Computed values

Sr$_{5}$Co$_{2}$Fe$_{2}$O$_{11}$ (Immm)
functional: r2SCAN+U
energy of formation: -2.32 eV/atom

AlOBr (Pca21)
functional: HSE06+D3
energy of formation: -2.29 eV/atom

Ba$_{2}$La$_{2}$NiTe$_{2}$O$_{12}$ (R-3)
functional: r2SCAN+U
energy of formation: -2.51 eV/atom

CsNiInF6 (F-43m)
functional: r2SCAN+U
energy of formation: -2.66 eV/atom

Li$_{6}$O$_{3}$(O$_{2}$)$_{5}$ (Pm)
functional: DFT (r2SCAN)
energy of formation: -0.88 eV/atom

Mn3Co2ZnSb3 (Imm2)
functional: DFT (r2SCAN)
energy of formation: -0.12 eV/atom

NaLiThN$_{2}$ (P-3m1)
functional: HSE06+D3
energy of formation: -1.05 eV/atom

RbAgF$_{6}$ (R-3)
functional: DFT (r2SCAN)
energy of formation: -1.52 eV/atom